Simulation summary

We ran DFT-r2SCAN on Co2MgCa2 in #71 (remark: doubtful: it relaxed to a cell whose proportions differ from the given one's by over 8%) and found that its calculated band gap is 0.00 eV.